We ran RPBE//rev-vdW-DF2 on the reaction Ru(cymene)(chd)* + O* → Ru(cyclo[C(CH(CH3)2)CHCHC(CH2)CHCH])(chd)* + OH* on Ru(0001) precovered with 5.0 O per nm² (1.59 nm² cell, chd: 1,3-cyclohexadiene, cymene: p-cymene) and found that its reaction barrier referenced to the separately adsorbed reactants is 2.28 eV. When Ag_{i} in beta-trisilicon tetranitride (charge 0, spin 1/2, about C3h symmetry, nucleus: Si with 4 N at 1.72 to 1.77 Å, 2.71 Å from the atom with the most spin, mean of 3 alike) is calculated with r2SCAN on HSE06 geometries (remark: the isotropic part lacks core polarization), the ²⁹Si a_iso is 5.42 MHz and the axial spin-dipolar term b of the ²⁹Si A-tensor (A∥ = a_iso + 2b) is -1.10 MHz. When Rh_{Ga} in gallium monoarsenide (spin-polarized, total moment 2 μB at charge state 0 and 3 μB at charge state -1) is calculated with DFT (r2SCAN) (remark: the spin is unsure; such values missed their lab check), the emission FWHM at 0 K for electron capture in charge state 0 is 0.11 eV. When NH3 adsorbed on Ir(111) precovered with 1.9 hfac per nm² (1.61 nm² cell, hfac: hexafluoroacetylacetonate) is calculated with RPBE//rev-vdW-DF2 (remark: the same calculation in rev-vdW-DF2 missed its lab check on clean surfaces; the clean surface's cell may differ in width), the change in adsorbate binding energy from the clean surface (positive = weakened, negative = strengthened) is -0.02 eV. When a recoiling Ga atom in GaN (space group P63mc) (wurtzite structure, bonded to 4 N, 192-atom cell at 0 K, kicked about 3° off [11-20], 33° from pointing at a bonded neighbour, on a line that passes 0.2 Å from the Ga atom 3.2 Å ahead, one trajectory after a recoil of 74 eV) is calculated with r2SCAN molecular dynamics (remark: the pseudopotentials are a few % off in the closest collision), the E_kin of the PKA at 651.34 fs is 0.45 eV. We ran optB86b-vdW on r2SCAN geometries on Nb diffusion by exchange with a vacancy in rhenium (space group P6_3/mmc) (substitutional on the Re site, paired with V_Re) (remark: the same calculation in r2SCAN missed its lab check on differences between solutes) and found that its activation energy of diffusion with equilibrium vacancies is 4.73 eV and its E_a for diffusion at constant c_v is 1.39 eV. When the reaction Rh(CH2CHCHCH2)(Cp)* → Rh(cyclo[CCHCHCHCH])(CH2CHCHCH2)* + H* on Rh(111) precovered with 7.6 CO per nm² (A = 1.57 nm²) is calculated with rev-vdW-DF2 (remark: the barrier may be too low, as DFT didn't follow the whole path), the stretched C-H bond length in the TS geometry (bond breaking) is 1.67 Å, the magnitude of the imaginary frequency at the transition state in the rigid-slab approximation is 579 cm^-1, the net Bader charge of the adsorbate at the transition state is 0.60 e and the zero-point energy contribution to the forward activation barrier is -0.10 eV. When O_i near the SiO2/Al0.25Ga0.75N interfaces (polar faces of Al0.25Ga0.75N) (0.3 Å into the amorphous SiO2 from interface 2, the N face, (000-1), of Al0.25Ga0.75N against SiO2, bonded to 1 Ga + 1 O + 1 Si at charge +2, bonded to 1 Ga + 1 Si at charge -2) is calculated with TASK (remark: one site in one model; a metastable level in HSE06; the defect moves or rebonds away from this site; its depth differs with its charge; the same calculation in HSE06 missed its lab check), the E_t − E_v (0/-1), Al0.25Ga0.75N is 2.29 eV.